DFT results

BaFeO3 (space group Pm-3m) by r²SCAN -> density of states within about 0.4 eV of the Fermi energy 0.170 states/eV per atom, DOS spin polarization near E_F 19.53 %, largest local spin magnetic moment μ_spin 3.381 Bohr magnetons
TaCr5 (space group Cmmm) by r²SCAN -> density of states within about 0.4 eV of the Fermi energy 0.596 states/eV per atom
NbRu2RhAl2 (space group P4mm) by mBEEF -> density of states within about 0.4 eV of the Fermi energy 0.446 states/eV per atom
Ir5Co9 (space group P3m1) by vdW-DF-C09 -> density of states within about 0.4 eV of the Fermi energy 1.272 states/eV per atom, DOS spin polarization near E_F -3.95 %, largest local spin magnetic moment μ_spin 1.620 Bohr magnetons
YSi3 (space group I4/mmm) by OFR2 -> density of states within about 0.4 eV of the Fermi energy 0.358 states/eV per atom
Ru2RhNi2Al5 (space group P4mm), neutral ruthenium vacancy (8-fold site), 40-atom supercell by PBEsol -> density of states within about 0.4 eV of the Fermi energy 0.419 states/eV per atom
Y2Pt2In3 (space group C2/m), neutral Y vacancy, 28-atom cell by HSE06 -> density of states within about 0.4 eV of the Fermi energy 0.471 states/eV per atom
Ti2TaRu6Al3 (space group P-3m1), neutral aluminum vacancy (site 1 of 2), 36-atom supercell by PBEsol -> density of states within about 0.4 eV of the Fermi energy 0.744 states/eV per atom
Co2Ni3Si10 (space group I4/mmm), Ge substituting for Si (site 1 of 3), 10% Ge by WC -> density of states within about 0.4 eV of the Fermi energy 0.190 states/eV per atom
Sc2AgGa (space group Fm-3m), substitutional platinum on the gallium site, 1 out of 8 by HISS -> density of states within about 0.4 eV of the Fermi energy 0.403 states/eV per atom
ZrRh3Zn2 (space group P-3m1), neutral zinc-on-zirconium antisite, 36-atom supercell by LDA -> density of states within about 0.4 eV of the Fermi energy 0.409 states/eV per atom
CaCu8As4 (space group I4/m) by HSE06 -> density of states within about 0.4 eV of the Fermi energy 0.226 states/eV per atom